* Sr3YCo2O8 in Pm: r2SCAN+U mean Bader atomic volume of strontium 15.5 Å^3, mean Bader atomic volume of yttrium 13.1 Å^3, mean Bader atomic volume of cobalt 7.0 Å^3, mean Bader atomic volume of oxygen 12.7 Å^3
* orthorhombic Co₅ZrB₂ in Immm: r²SCAN mean Bader atomic volume of zirconium 12.7 Å^3, mean Bader atomic volume of cobalt 10.8 Å^3, mean Bader atomic volume of boron 8.9 Å^3
* TiCuAl2 in P4/mmm: r²SCAN mean Bader atomic volume of titanium 13.0 Å^3, mean Bader atomic volume of copper 18.1 Å^3, mean Bader atomic volume of aluminum 13.4 Å^3
* monoclinic Ga₃CuZr₃ in C2/m: r²SCAN mean Bader atomic volume of zirconium 16.2 Å^3, mean Bader atomic volume of copper 16.1 Å^3, mean Bader atomic volume of gallium 20.5 Å^3
* rhombohedral InZn₈Ca₃ in R3m: r²SCAN mean Bader atomic volume of calcium 14.1 Å^3, mean Bader atomic volume of zinc 20.0 Å^3, mean Bader atomic volume of indium 25.9 Å^3
* tetragonal InLa₂SrN in P4/mmm: r2SCAN+rVV10 mean Bader atomic volume of strontium 19.8 Å^3, mean Bader atomic volume of lanthanum 25.8 Å^3, mean Bader atomic volume of indium 48.7 Å^3, mean Bader atomic volume of nitrogen 16.7 Å^3
* tetragonal Ir₆CoV in P4/mmm: r²SCAN mean Bader atomic volume of vanadium 8.4 Å^3, mean Bader atomic volume of cobalt 9.3 Å^3, mean Bader atomic volume of iridium 15.3 Å^3
* tetragonal Mg₂BaGe in P4/nmm: r²SCAN mean Bader atomic volume of barium 30.1 Å^3, mean Bader atomic volume of magnesium 19.2 Å^3, mean Bader atomic volume of germanium 45.9 Å^3